At the r²SCAN level, K₂Co₄AsTe₃ (#38) shows a G-modulus of 15 GPa and an E of 39 GPa.

At the r²SCAN level, Co₂NbSb (#225) shows a maximum local magnetic moment of 1.36 μB, a magnetization of 0.00 T, a Fermi-level spin polarization magnitude of 0.00 % and an E(lowest non-FM order) − E(FM) of -56 meV per magnetic atom.

At the r²SCAN level, LaTaO₄ (#14) shows an incompressibility of 146 GPa.

At the r2SCANh level, PrNdW2N6 (Pc) (remark: 4f levels left out) shows a calculated minimum direct energy gap of 1.85 eV and a calculated E_gap with SO coupling of 1.83 eV.

At the r2SCAN with the gap of G₀W₀@r2SCAN, with independent particles level, La3BiPd4O10 (Pm) (gap: G0W0, wavelength: 193, period: 100, width: 30, height: 150) shows a film refractive index at 193 nm of 2.40 and an imaginary refractive index k of the film at 193 nm of 1.24.

According to r2SCAN+U, Cs₅Tl₃Ni₈Cr₁₂O₄₈ (#146) has a phonon mean free path at 50% cumulative lattice thermal conductivity at 300 K (BTE, r2SCAN+U) of 26.1 nm and a Γ_4ph/Γ_total of heat-carrying phonons at 300 K (r2SCAN+U, BTE) of 25.9 %.

According to DD-r2SCANH with spin-orbit coupling, wurtzite LiBr has a calculated band gap of 7.84 eV. Experimentally, LiBr (NaCl structure, Fm-3m) has a band gap of 7.95 eV.

According to Boltzmann equation in PET-MAD, on a structure that the potential relaxed and DFT didn't, ordered MgSe₀.₆S₀.₄ (#87) (temperature: 300) has a mean lattice thermal conductivity κ_L at 300 K (BTE, machine learning potential) of 3.95 W/(m K), a lattice thermal conductivity (LTC) along the highest-LTC direction, MLFF-based BTE, 300 K of 4.44 W/(m K), a lowest directional lattice thermal conductivity at 300 K from the Boltzmann transport equation with a machine-learning interatomic potential of 3.71 W/(m K), a MLIP-based Boltzmann-transport lattice thermal conductivity anisotropy (highest/lowest direction) at 300 K of 1.20, an isotopically pure mean κ_L at 300 K (MLIP, BTE) of 3.98 W/(m K) and a MLIP-BTE average phonon linewidth normalized by frequency at 300 K of 3.47 %.

At the strained cells' stresses (r2SCAN+rVV10) level, Ga₂Te₅ (#58) shows a longitudinal (P-wave) modulus fed into AMSET of 47 GPa.

According to r²SCAN, the (201) face of Ta₄PtP (#124) has a γ_surf of 2.55 J/m².

At the HSE06, on the structure from r2SCAN+rVV10, of the electrons alone, at long wavelengths level, SrGe₅(P₂Se₆)₃ (#7) shows a birefringence Δn calculated with HSE06 of 0.213 and a n (HSE06) of 2.743.

According to HSE06+D3, titanite (CaTiSiO₅) (#15) has a ΔH_f of -3.25 eV/atom. As measured, CaTiSiO5 (sphene) has a formation enthalpy of -2596.6 kJ/mol, or -3.364 eV/atom (298.15 K).